Calculated properties

barium calcium silicide (Ba2CaSi6) (space group P-3m1) by LDA → D(E) averaged from about 0.2 eV below to about 0.2 eV above E_F 0.302 states/eV per atom
BrSbSi (space group P3m1) by WC → D(E) averaged from about 0.2 eV below to about 0.2 eV above E_F 0.354 states/eV per atom, avg. Fermi velocity v_F 4.548 10⁵ m/s
ordered W0.5Mo0.5N (space group Pmm2), ε_[010] = -0.75%, uniaxial by LDA → D(E) averaged from about 0.2 eV below to about 0.2 eV above E_F 0.523 states/eV per atom, avg. Fermi velocity v_F 5.238 10⁵ m/s
B2 CuY by PBE → D(E) averaged from about 0.2 eV below to about 0.2 eV above E_F 0.597 states/eV per atom, avg. Fermi velocity v_F 5.738 10⁵ m/s
potassium titanium molybdenum oxide (K2TiMoO6) (space group P4/mmm), under 20 GPa by PBEsol → D(E) averaged from about 0.2 eV below to about 0.2 eV above E_F 0.086 states/eV per atom
In2TeP (space group Imma), at 8 GPa by r2SCAN+D3(BJ) → D(E) averaged from about 0.2 eV below to about 0.2 eV above E_F 0.165 states/eV per atom
Mo2N (space group I41/amd), +2% uniaxial strain along [001] by PBE → D(E) averaged from about 0.2 eV below to about 0.2 eV above E_F 0.664 states/eV per atom
intermetallic ZrPd (space group Pm-3m), fixed TiPd cell by PBEsol → D(E) averaged from about 0.2 eV below to about 0.2 eV above E_F 1.026 states/eV per atom, avg. Fermi velocity v_F 5.727 10⁵ m/s
Co3In2S2 (space group R-3m), +1.5% shear strain between [0001] and [11-20] by BLYP → D(E) averaged from about 0.2 eV below to about 0.2 eV above E_F 0.888 states/eV per atom, strain energy 0.415 meV/atom, σ_shear 0.520 GPa
vanadium molybdenum hydride (VMoH) (space group Cm), fixed TiMoH cell by PBEsol → D(E) averaged from about 0.2 eV below to about 0.2 eV above E_F 0.553 states/eV per atom, avg. Fermi velocity v_F 3.949 10⁵ m/s
Hf2Ta3C5 (space group C2/m), -2% uniaxial strain along [010] by LDA → D(E) averaged from about 0.2 eV below to about 0.2 eV above E_F 0.274 states/eV per atom
titanium(III) nitride (space group P63/mmc), fixed ZrN cell by vdW-DF-C09 → D(E) averaged from about 0.2 eV below to about 0.2 eV above E_F 0.493 states/eV per atom
CoRuSb2Si2 (space group R3m), ε_biax = -1% in the (0001) plane by PBEsol → D(E) averaged from about 0.2 eV below to about 0.2 eV above E_F 0.324 states/eV per atom, strain energy 0.753 meV/atom, average in-plane stress (σ_xx + σ_yy)/2 (tensile > 0) -0.397 GPa
hcp Rh (space group P63/mmc) by r²SCAN → D(E) averaged from about 0.2 eV below to about 0.2 eV above E_F 1.606 states/eV per atom
ordered Si0.125Ge0.875 (space group Cm), under 1 GPa by PBE+rVV10L → D(E) averaged from about 0.2 eV below to about 0.2 eV above E_F 0.026 states/eV per atom
barium tantalum oxide (BaTaO3) (space group Pm-3m), ε_biax = +3% in the (111) plane by r²SCAN → D(E) averaged from about 0.2 eV below to about 0.2 eV above E_F 0.260 states/eV per atom
InAgCu2 (space group P-3m1) by SCAN (remark: doubtful) → D(E) averaged from about 0.2 eV below to about 0.2 eV above E_F 0.274 states/eV per atom
CNTi2 (space group Pmm2), under biaxial strain of +2.4% in the (100) plane, other dimensions fixed by PBE → D(E) averaged from about 0.2 eV below to about 0.2 eV above E_F 0.774 states/eV per atom, avg. Fermi velocity v_F 2.129 10⁵ m/s, strain energy 19.35 meV/atom, average in-plane stress (σ_xx + σ_yy)/2 (tensile > 0) 11.75 GPa
intermetallic RuCoAl2 (space group P4/mmm), under 9 GPa by r²SCAN → D(E) averaged from about 0.2 eV below to about 0.2 eV above E_F 0.418 states/eV per atom, avg. Fermi velocity v_F 5.068 10⁵ m/s
intermetallic Ta2CoCu (space group Amm2) by TPSS → D(E) averaged from about 0.2 eV below to about 0.2 eV above E_F 0.972 states/eV per atom, avg. Fermi velocity v_F 1.912 10⁵ m/s
intermetallic FePtNi6 (space group P4/mmm) by PBEsol → D(E) averaged from about 0.2 eV below to about 0.2 eV above E_F 1.230 states/eV per atom, spin polarization P close to the Fermi level -62.02 %, G_VRH 104.1 GPa, Young's modulus (Voigt–Reuss–Hill average) 271.8 GPa, c11 319.9 GPa, c12 191.9 GPa
copper thiogallate (space group P4/mmm), ε_[001] = -2.4%, uniaxial by PBE+D3(BJ) → D(E) averaged from about 0.2 eV below to about 0.2 eV above E_F 0.361 states/eV per atom, avg. Fermi velocity v_F 7.036 10⁵ m/s, strain energy 6.053 meV/atom, uniaxial normal stress (compression negative) -5.553 GPa
iridium platinum nickel silicide (IrPt2NiSi4) (space group Pm) by PBE → D(E) averaged from about 0.2 eV below to about 0.2 eV above E_F 0.263 states/eV per atom
RuAl (space group R-3m) by r²SCAN → D(E) averaged from about 0.2 eV below to about 0.2 eV above E_F 0.647 states/eV per atom, avg. Fermi velocity v_F 4.723 10⁵ m/s
Ba2CuSe3 (space group P-6), at 4.5 GPa by PBEsol (remark: doubtful: the average over energy may be far from the value at the Fermi level itself, and can even change the other way) → D(E) averaged from about 0.2 eV below to about 0.2 eV above E_F 0.921 states/eV per atom
intermetallic Au2In (space group Amm2) by optB88-vdW → D(E) averaged from about 0.2 eV below to about 0.2 eV above E_F 0.266 states/eV per atom
gold antimonide (AuSb4) (space group C2/c) by LDA → D(E) averaged from about 0.2 eV below to about 0.2 eV above E_F 0.450 states/eV per atom
MoReS2Te2 (space group P3m1) by rev-vdW-DF2 → D(E) averaged from about 0.2 eV below to about 0.2 eV above E_F 0.494 states/eV per atom
palladium indium phosphide (Pd2InP) (space group Pmn21) by LDA → D(E) averaged from about 0.2 eV below to about 0.2 eV above E_F 0.280 states/eV per atom
lanthanum silicide (La3Si2) (space group P4/mbm), under 3 GPa by RPBE → D(E) averaged from about 0.2 eV below to about 0.2 eV above E_F 1.121 states/eV per atom
intermetallic Ag5AuSn2 (space group Amm2) by PBEsol → D(E) averaged from about 0.2 eV below to about 0.2 eV above E_F 0.269 states/eV per atom
zirconium niobium carbide (ZrNb3C4) (space group R-3m), ε_biax = +3% in the (0001) plane by PBEsol → D(E) averaged from about 0.2 eV below to about 0.2 eV above E_F 0.361 states/eV per atom